PBE gives a (10$\bar{1}$0) slab of dititanium monoxide (thickness of about 10 Å, with substitution of the outermost Ti by Co) a density of states within about 0.2 eV of the Fermi level of 0.382 states/eV per atom, a spin polarisation near the Fermi level of -21.78 % and a largest spin moment on one atom of 1.075 μB. PBE predicts that CuNi [P$\bar{6}$m2] (remark: doubtful) has a density of states within about 0.2 eV of the Fermi level of 0.816 states/eV per atom and a largest spin moment on one atom of 0.000 μB. AM05 gives Pb$_{4}$InTe$_{5}$ [I4/mmm] a density of states within about 0.2 eV of the Fermi level of 0.157 states/eV per atom. PBEsol gives the (11$\bar{2}$0) surface of CdAg [P$\bar{6}$m2] (slab thickness = 10.5 Å) (remark: doubtful) a density of states within about 0.2 eV of the Fermi level of 0.341 states/eV per atom.